Calculated properties

r2SCAN+rVV10 shifted to the HSE06 gap gives Li<sub>2</sub>PbPdCl<sub>8</sub> in #2 a theoretical blueshift of the absorption onset from the bandgap of 0.24 eV, a direct optical absorption onset E<sub>onset</sub> at 10 μm⁻¹ of 2.26 eV, a direct optical absorption coefficient α at λ = 589 nm of 4.9 per μm and an ideal solar cell efficiency for a 0.5 μm thick absorber with direct absorption only of 24.9 %.

r2SCAN+U shifted to the HSE06 gap predicts that MnFeF<sub>5</sub> in #15 has a theoretical blueshift of the absorption onset from the bandgap of 0.10 eV, a direct optical absorption onset E<sub>onset</sub> at 10 μm⁻¹ of 4.16 eV, a direct optical absorption coefficient α at λ = 589 nm of 0.00 per μm and an ideal solar cell efficiency for a 0.5 μm thick absorber with direct absorption only of 7.1 %.

r2SCAN+rVV10 shifted to the HSE06 gap predicts that La2CuInSe4 in Cmcm has a theoretical blueshift of the absorption onset from the bandgap of 0.29 eV, a direct optical absorption onset E<sub>onset</sub> at 10 μm⁻¹ of 2.90 eV, a direct optical absorption coefficient α at λ = 589 nm of 1.3 per μm and an ideal solar cell efficiency for a 0.5 μm thick absorber with direct absorption only of 20.0 %.

r2SCAN+rVV10 shifted to the HSE06 gap gives RbInPu<sub>2</sub>Br<sub>8</sub> in #10 a theoretical blueshift of the absorption onset from the bandgap of 0.24 eV, a direct optical absorption onset E<sub>onset</sub> at 10 μm⁻¹ of 4.98 eV, a direct optical absorption coefficient α at λ = 589 nm of 0.00 per μm and an ideal solar cell efficiency for a 0.5 μm thick absorber with direct absorption only of 5.9 %.

r2SCAN+rVV10 shifted to the HSE06 gap gives PbHgBr<sub>4</sub> in #12 a theoretical blueshift of the absorption onset from the bandgap of 0.62 eV, a direct optical absorption onset E<sub>onset</sub> at 10 μm⁻¹ of 3.60 eV, a direct optical absorption coefficient α at λ = 589 nm of 0.00 per μm and an ideal solar cell efficiency for a 0.5 μm thick absorber with direct absorption only of 2.4 %.

r2SCAN+rVV10 shifted to the HSE06 gap predicts that ZrTeS4 in Pmn21 has a theoretical blueshift of the absorption onset from the bandgap of 0.03 eV, a direct optical absorption onset E<sub>onset</sub> at 10 μm⁻¹ of 1.82 eV and an ideal solar cell efficiency for a 0.5 μm thick absorber with direct absorption only of 28.6 %.

r2SCAN+rVV10 shifted to the HSE06 gap predicts that Li<sub>2</sub>BiNpTe<sub>4</sub> in #10 has a theoretical blueshift of the absorption onset from the bandgap of 0.28 eV, a direct optical absorption onset E<sub>onset</sub> at 10 μm⁻¹ of 2.39 eV, a direct optical absorption coefficient α at λ = 589 nm of 5.6 per μm and an ideal solar cell efficiency for a 0.5 μm thick absorber with direct absorption only of 22.3 %.

r2SCAN shifted to the HSE06 gap predicts that BaPdO<sub>3</sub> in #166 has a theoretical blueshift of the absorption onset from the bandgap of 0.29 eV, a direct optical absorption onset E<sub>onset</sub> at 10 μm⁻¹ of 2.54 eV, a direct optical absorption coefficient α at λ = 589 nm of 0.00 per μm and an ideal solar cell efficiency for a 0.5 μm thick absorber with direct absorption only of 14.5 %.